Compound, Case, Method, Remark, Result
RuCp2 adsorbed on bare GaAs(110), associative (non-dissociative) adsorption at 0.74 nm⁻², r2SCAN+rVV10, -, "total Bader charge summed over the adsorbate atoms, net of nuclear charge 0.03 e; change in vacuum level on adsorption -0.64 eV"
SiH4 adsorbate on a clean TiSi2(001) substrate (C54 phase), associative (non-dissociative) adsorption at 0.64 nm⁻², r2SCAN+rVV10, "the thin slab distorts; the surface is metastable, as it has a lower form", "total Bader charge summed over the adsorbate atoms, net of nuclear charge -0.67 e; ΔΦ_ads 0.33 eV"
CH2NH2 adsorbed on Ni-terminated δ-Ni2Si(100) (axes b < a < c), -, rev-vdW-DF2, -, q_Bader(ads) -0.14 e; Δφ on adsorption at 1.05 nm² per adsorbate -0.71 eV; highest harmonic vibrational frequency of the adsorbate 3395 1/cm
Cu(acac)2 adsorbed on α-cristobalite SiO2(101) with 4.9 single silanols per nm², associative (non-dissociative) adsorption at 0.61 nm⁻², r2SCAN+rVV10, -, "total Bader charge summed over the adsorbate atoms, net of nuclear charge 0.10 e; change in vacuum level on adsorption -0.74 eV; modulus of the adsorbate's Hirshfeld-projected spin magnetic moment 0.99 μB"
"NH3 on O-precovered Ir(111) (quarter monolayer, fcc hollows, 2×2 periodicity)", associative (non-dissociative) adsorption at 0.98 nm⁻², r2SCAN+rVV10, -, "total Bader charge summed over the adsorbate atoms, net of nuclear charge 0.25 e; ΔΦ_ads -0.95 eV"
SF6 adsorbed on TiN(111) with a full monolayer of O at the next N lattice sites and 1/3 ML H bonded to the O, associative (non-dissociative) adsorption at 1.08 nm⁻², r2SCAN+rVV10, "an idealized termination; at best metastable, as a reacted form is lower in r2SCAN+rVV10", "total Bader charge summed over the adsorbate atoms, net of nuclear charge -0.02 e; ΔΦ_ads 0.04 eV"
star-C4 adsorbed on Al/Co-terminated CoAl(110), star-C4: three bare carbon atoms around a fourth, rev-vdW-DF2, the program warned about an electronic state, q_Bader(ads) -2.77 e; Δφ on adsorption at 0.91 nm² per adsorbate 0.11 eV; highest harmonic vibrational frequency of the adsorbate 1033 1/cm
tBuSH adsorbed on bare Cu(111), "coverage 1.14 per nm², intact", r2SCAN+rVV10, -, "total Bader charge summed over the adsorbate atoms, net of nuclear charge 0.06 e; ΔΦ_ads -1.37 eV"